Computed values

Mg4AlSe5 [I4/mmm] by hybrid DFT (HSE06) → computed band gap Eg 0.00 eV
BiSbS3 [C2/m], on the lattice of BiSbSe3 by HSE06+D3 → computed band gap Eg 1.47 eV
Mg3CdHf4Pd6 [Pm] by DFT (r2SCAN) → computed band gap Eg 0.00 eV
LiTaRuSi [F-43m] by evGW0@r2SCAN → computed band gap Eg 0.76 eV
CaSnBi2O8 [Cmmm] by rMGGAC → computed band gap Eg 0.27 eV
Zn3Se2Te [I-4m2] by MN15-L → computed band gap Eg 1.68 eV
Hf4CN3 [Cmmm], lattice fixed to that of Ti4CN3 by hybrid DFT (HSE06) → computed band gap Eg 0.00 eV
Sc3InAlN5 [R3m] by rev-vdW-DF2 → computed band gap Eg 0.88 eV